Computed values

Within HSE12s, a neutral Pd vacancy defect in Ca<sub>4</sub>Pd<sub>2</sub>Au (R-3m, no. 166) (28-atom cell) is found to have an electronic DOS in a window of about ±0.4 eV centered on the Fermi energy of 0.438 states/eV per atom.
Within SOGGA, BaPtNiAl<sub>5</sub> (Imm2, no. 44) (remark: doubtful: it includes the strain energy of another functional's geometry) is found to have an enthalpy of formation of -0.59 eV/atom.